Q: What does HSE06 give for P substituting for N in MgTi4InN2 (P-6m2) (1 in 8)?
A: The near-Fermi-level density of states (DOS, window half-width ≈ 0.4 eV) is 0.387 states/eV per atom.

Q: What does HSE06 give for a neutral Ag vacancy (site 3 of 3) in Ag6Zn6Sn (C2/m) (26-atom cell)?
A: The near-Fermi-level density of states (DOS, window half-width ≈ 0.4 eV) is 0.233 states/eV per atom.

Task: estimate the OFR2 result for lead at the gallium position (PbGa) (site 2 of 2) in CaGa4O7 (C2/c) (1 in 8) (remark: doubtful: it includes the strain energy of another functional's geometry).
Answer: substitutional energy 3.5 eV

Q: What does PET-OMAD-S (machine-learned potential) give for Ca5Pb3Zn (P63/mcm) (remark: without LO-TO splitting)?
A: The top zone-centre optical mode is 222 cm-1.

Q: What does TM give for the (10-10) facet of KRhTe2 (P-3m1) (10.6 Å film) (remark: doubtful: it includes the strain energy of another functional's geometry)?
A: The surface formation energy is 0.5 J m-2.

Task: estimate the r2SCAN result for platinum at the iridium position (PtIr) (site 1 of 3) in Ge3Ir4La2Rh (C222) (1 in 12).
Answer: substitutional energy -0.2 eV

Task: estimate the r2SCAN result for the (101) facet of ordered Hf2Ge0.5Si0.5 (P4/mcc) (8.1 Å film).
Answer: E_vac − E_F 3.5 eV

Task: estimate the PET-MAD-S 1.6 (machine-learned potential) result for the (010) facet of C3GeSi4 (Pmc21) (11.3 Å film).
Answer: surface formation energy 1.5 J m-2

Q: What does PBEsol give for Co2FePt (P4/mmm)?
A: The elastic stiffness constant C13 is 184.2 GPa, the elastic stiffness constant C33 is 303.8 GPa, the elastic stiffness constant C44 is 166.7 GPa, the maximum spin magnetic moment on a single atom is 2.772 Bohr magnetons and the Poisson's ratio (Hill) is 0.289.

Q: What does r2SCAN give for zinc at the gallium position (ZnGa) (4-fold site) in Ga3S4 (I41/amd) (1 in 12)?
A: The substitutional energy is -1.1 eV.

Task: estimate the r2SCAN+SOC result for a neutral vacant platinum site (VPt) (site 1 of 4) in Pt9Sc2Zn (P4/mmm) (24-atom cell).
Answer: near-Fermi-level density of states (DOS, window half-width ≈ 0.4 eV) 0.688 states/eV per atom

Q: What does PBEsol+SOC give for the (110) facet of AlCoFe2 (F-43m) (6.0 Å film)?
A: The E_vac − E_F is 4.8 eV.